According to r2SCAN+rVV10, AuBiSb2 (space group C2/m, no. 12) has a bulk modulus K of 65 GPa.

At the r2SCAN meta-GGA level, MgPd6In (space group I4mm, no. 107) shows a bulk modulus K of 152 GPa.

At the r2SCAN meta-GGA level, Zr (space group Ibam, no. 72) shows a bulk modulus K of 90 GPa. As measured, Zr (P63/mmc) has a bulk modulus of 94.5 GPa (adiabatic, ultrasonics).

According to r2SCAN meta-GGA, La6Cu6O17 (space group P312, no. 149) has a bulk modulus K of 129 GPa.

At the r2SCAN meta-GGA level, Zr3AlC2 MAX phase (space group P6_3/mmc, no. 194) shows a bulk modulus K of 150 GPa.

At the r2SCAN meta-GGA level, Ca3YPt4 (space group I4/mmm) shows a bulk modulus K of 85 GPa.

According to r2SCAN meta-GGA, Ba2Sr2In3 (space group R-3m, no. 166) has a bulk modulus K of 20 GPa.

At the r2SCAN meta-GGA level, Zr4MnZn3 (space group P4/mmm, no. 123) shows a bulk modulus K of 101 GPa.

According to r2SCAN meta-GGA, MgP2 (space group P2_1/c, no. 14) has a bulk modulus K of 55 GPa.

At the r2SCAN meta-GGA level, CaMg3O4 (space group Pmmm) shows a bulk modulus K of 149 GPa.

At the r2SCAN meta-GGA level, Sc2RhPtAl4 (space group Amm2, no. 38) shows a bulk modulus K of 119 GPa.

According to r2SCAN+rVV10, GeI2 (space group R-3m, no. 166) has a bulk modulus K of 18 GPa.